First-principles data

Li2 Nb1 O6 Ta1 (R-3, #148), R-3 ordering, 100% unlike pairs
functional: revPBE
remark: doubtful: it includes the strain energy of another functional's geometry
formation energy per atom: -2.5 eV per atom

Co2 Ru1 Si6 (Immm, #71)
functional: PBEsol
formation energy per atom: -0.5 eV per atom

Al1 Ga1 In1 P3 (P3m1, #156), P3m1 ordering, 50% unlike pairs
functional: PET-OMAD-S+D3(BJ) (machine-learned potential)
formation energy per atom: -0.3 eV per atom

Ge6 S3 Se2 Te1 (P4/mmm, #123)
functional: PBE
formation energy per atom: -0.1 eV per atom